First-principles data

Compound; Symmetry; System; Functional; Remark; Result
Nb4W2PtCu; R-3m; -; DFT-r2SCAN; -; "near-Fermi-level density of states (DOS, window half-width ≈ 0.2 eV) 0.973 states/eV per atom; G_VRH 60.27 GPa; Hill Young's modulus E_H 165.7 GPa; single-crystal elastic constant C11 319.2 GPa; single-crystal elastic constant C12 178.5 GPa; single-crystal elastic constant C13 162.6 GPa"
CeNi3B2; P6/mmm; -; DFT (LDA); doubtful: it includes the strain energy of another functional's geometry; formation energy from the elements -0.39 eV/atom
Y3ScO6; R3; +0.8% axial strain in the [0001] direction; DFT-r2SCAN; doubtful; electron effective mass m* 0.76 m₀
MgMnRhPt; F-43m; -; r²SCAN+rVV10; -; cell volume per atom 14.5 Å^3/atom
LaMn2Si2N; Cmmm; -; MACE-MPA-0 (machine-learned potential); -; formation energy from the elements -0.64 eV/atom
CoPtIr2Ge2Si6; Pm; -; r²SCAN+SOC; -; cell volume per atom 15.2 Å^3/atom
Pd5Si; C2/m; -; SevenNet-l3i5 (machine-learned potential); -; bulk elastic modulus 159 GPa
K2TeBrCl5; I4mm; uniaxial strain ∥ [100]: +2.4%, transverse dimensions constant; DFT (LDA); -; computed VBM–CBM gap 2.17 eV
V2PdAuNi8; P-4m2; -; rVV10; doubtful: it includes the strain energy of another functional's geometry; formation energy from the elements -0.05 eV/atom
Hf2SSe3; P3m1; -1% biaxial strain in the (0001) plane; r²SCAN+D3(BJ); -; "E_strained − E_unstrained 2.578 meV/atom; mean in-plane stress (negative in compression) -1.638 GPa"
Cd2HgZnSeTe3; Pmm2; -; PET-OMat-S (machine-learned potential); without LO-TO splitting; highest Γ-point phonon frequency 174 cm-1
Ti5Co6Cu; Immm; +3% axial strain in the [001] direction; MACE-MPA-0 (machine-learned potential); -; "E_strained − E_unstrained 5.067 meV/atom; σ_uniaxial (tensile > 0) 4.395 GPa"